Computed values

HSE06+D3 gives tetragonal CuBe2GaTe4 (I-4) a calculated band gap of 1.59 eV.
r²SCAN+rVV10 gives the (0001) face of trigonal LiMgI3 (P-31m) a semilocal ionisation energy of 5.51 eV and a semilocal electron affinity of 1.65 eV.
r²SCAN gives Si(111) terminated with 2/3 ML OH and 1/3 ML NC an ionisation potential of 5.88 eV and an electron affinity of 5.12 eV.
a learned potential, on a structure that the potential relaxed and DFT didn't gives HfTi2Al7 (Pmm2) a volume by a learned potential, on a structure that it relaxed and DFT didn't of 16.26 Å³ per atom, a formation energy by a learned potential, on a structure that it relaxed and DFT didn't of -0.382 eV per atom and an energy above rivals by a learned potential, on a structure that it relaxed and DFT didn't of 48 meV per atom.